| Formula | Symmetry | Theory | Remark | Result | experiment |
|---|---|---|---|---|---|
| delta-niobium nitride | - | r2SCAN meta-GGA | - | density 8.27 g/cm³; energy above the convex hull of competing phases 231 meV atom⁻¹; cohesive energy Ec 6.72 eV per atom; DOS(EF) 0.43 per eV per atom | density 8.4 g/cm³ (fcc, 298 K), cohesive energy 7.405 eV per atom (NaCl type) |
| La4Y2Pb2C | I4/mmm | r²SCAN+rVV10 | - | modulus of rigidity (G) 34 GPa; Young's modulus E 84 GPa | - |
| Nd3Pt3Bi4 | R3m | r2SCAN meta-GGA | 4f moments left out; the magnetic order is undecided | magnetization M 0.1 μB/atom | - |
| CeNbCo7 | R-3m | DFT (PBE) | - | volume 13 Å3/atom | - |
| KMnO2 | P2_1/m | r²SCAN+rVV10 | - | maximum local moment m_max 3.18 Bohr magnetons; saturation magnetic polarisation Js 0.00 T; energy by which FM order is favored over the best competing order -81.4 meV per magnetic atom | - |
| half-Heusler NbIrGe | F-43m | DFT (PBE) | - | density 10.89 g/cm³; energy above the convex hull of competing phases -124 meV atom⁻¹; cohesive energy Ec 6.63 eV per atom | - |
| LuCrB4 | Cmmm | r2SCAN meta-GGA | - | modulus of rigidity (G) 217 GPa; Young's modulus E 486 GPa | - |
| LaLuGe2Cl14 | P3 | HSEsol | - | computed energy band gap 6.0 eV | - |
| Na3TlBi2 | I4_1/amd | r2SCAN meta-GGA | - | magnetization M 0.0 μB/atom | - |
| cubic europium titanate | - | r2SCAN meta-GGA | - | density 6.94 g/cm³; energy above the convex hull of competing phases 14 meV atom⁻¹; cohesive energy Ec 6.53 eV per atom; DOS(EF) 0.26 per eV per atom | density 6.952 g/cm³ (perovskite type, X-ray cell volume) |
| CsSi | Cmcm | r2SCAN meta-GGA | - | density 3.49 g/cm³; energy above the convex hull of competing phases 181 meV atom⁻¹; cohesive energy Ec 2.66 eV per atom; DOS(EF) 0.57 per eV per atom | - |
| FeTe3I2 | Cmcm | r2SCAN meta-GGA | the magnetic order is undecided | maximum local moment m_max 2.80 Bohr magnetons; saturation magnetic polarisation Js 0.00 T | - |